Simulation summary

With r2SCAN meta-GGA, we obtain for Na2Ge3P3 (C2/m) a computed smallest valence-to-conduction band separation at the same k-point of 1.73 eV. With HSE06 hybrid DFT, we obtain for BiInHf2O8 (P2) a computed smallest valence-to-conduction band separation at the same k-point of 2.91 eV.